Computed values

crystal; symmetry; case; functional; remark; ionization energy [eV]
tetragonal Ag₂CdSiS₄; I-42m; (001)-oriented surface; r2SCAN; -; 5.22
Ag2HgSiS4; Pmn21; (110) surface; r2SCAN+rVV10; -; 5.70
DyAlO3; Pnma; (121) surface; r2SCAN; 4f levels left out; 6.68
tetragonal Sr₂SbH; P4/nmm; (001)-oriented surface; r2SCAN+rVV10; -; 3.06